Computed values

| Compound | Space group | Method | Total-energy difference between valence configurations (trivalent minus divalent) [eV per ion] | Volumetric shrinkage −ΔV/V on valence change from 2+ to 3+ [%] |
|---|---|---|---|---|
| EuNBr | C2/m, monoclinic | r2SCAN+U | 0.37 | 10.1 |
| Yb2ZrS4 | Cmmm, orthorhombic | r2SCAN+U | 0.66 | 11.4 |